Computed values

Y4Hg3F18 (I-43m) / r2SCAN meta-GGA / area-averaged γ of the equilibrium crystal shape (ECS) 0.60 J/m² / Wulff area ratio A_{hkl}/A_total for the dominant form 64 % / flatness of the equilibrium crystal habit 1 / crystal elongation from the Wulff construction 1 / sphericity (Wulff construction) 0.93 / 5 nm particle formation energy -3.340 eV/atom
LiGdHg10Se4S8 (P1), (10-1) surface / r²SCAN+rVV10 / γ_surf 0.3 J/m²
Ga7Na3Pt4 (Immm, orthorhombic) / r2SCAN meta-GGA / ρ 8.76 g/cm3 / formation energy with respect to competing phases 35 meV per atom / cohesive energy of the solid 3.80 eV/atom / N(EF) 0.29 per eV per atom
As2In5P2Sb (C2, monoclinic), (2 2 -3)-oriented surface / r²SCAN+rVV10 / γ_surf 0.7 J/m²
OSbSi2Zr5 (Cmcm, orthorhombic) / r2SCAN meta-GGA / B0 148 GPa
aluminum diboride (P6/mmm, hexagonal), face: (0 0 1) / a learned potential, on slabs that it relaxed and DFT didn't / area-weighted surface energy of the Wulff shape (MLIP-relaxed slabs, no DFT relaxation) 1.90 J/m² / relative area of the predominant {hkl} family on the equilibrium crystal shape (ECS), from MLIP-optimized slabs without DFT reoptimization 40 % / Wulff shape flatness (MLIP-relaxed slabs, no DFT relaxation) 1.41 / elongation of the equilibrium crystal shape from slabs relaxed with a machine-learned potential rather than DFT 1 / Wulff particle sphericity Ψ (surface slabs relaxed by a machine-learning force field, not DFT) 0.94 / {001} contribution to the surface area of the equilibrium crystal shape (ECS), from slabs optimized with an ML potential rather than DFT 17 %
Mg4O5V (R-3m, rhombohedral) / r2SCAN meta-GGA / shear elastic modulus 130 GPa / Young's modulus 310 GPa
tricobalt boride (I-4, tetragonal), (0 0 1)-oriented surface, slab: large / r2SCAN meta-GGA / fluorine adsorption energy calculated with the r²SCAN functional -0.93 eV
cesium bismuth molybdate (Pccm, orthorhombic) / r2SCAN meta-GGA / total magnetic moment per atom 0.0 μB per atom
Al2AsCs2RbSe3 (Pnma, orthorhombic) / HSE06 hybrid DFT / calculated energy gap 2.7 eV
BiO(AsO4) (C2/c) / r²SCAN+rVV10 / calculated energy gap 1.4 eV
Mg3Se2Te (P-3m1, trigonal) / r2SCAN meta-GGA / E_form -1.3 eV/atom